Q: What does r2SCAN meta-GGA give for Zr3Nb2Si3C in P63/mcm, hexagonal?
A: The volume per atom is 16.1 Å³/atom.

Task: estimate the vdW-DF-cx result for gold chloride (AuCl) in Cmme, orthorhombic.
Answer: calculated minimum direct band gap 1.97 eV